O-decorated V_S near the interface between amorphous Al2O3 and monolayer MoS2, located in the single layer of MoS2, 1.5 Å off interface #1 / HISS (remark: one site in one model; shallow levels aren't counted) / stable charge state across the band gap of monolayer MoS2 0.00 e
near-interface oxygen interstitial in a-SiO2/ML-MoS2, 0.2 Å into the monolayer MoS2 from interface 1, bonded to 1 S at charge 0, bonded to 1 S at charge -2 / r2SCAN+rVV10 (remark: one site in one model; shallow levels aren't counted) / stable charge state across the band gap of monolayer MoS2 0.00 e
near-interface V_O, amorphous HfO2 on 1L MoS2, 3.0 Å deep in the a-HfO2 layer measured from interface 2, bonded to 4 Hf / HSE06+D3(BJ) (remark: one site in one model; shallow levels aren't counted; a nearby site is lower; a lower state of another sort isn't counted; a lower structure may be missing) / stable charge state across the band gap of monolayer MoS2 2 e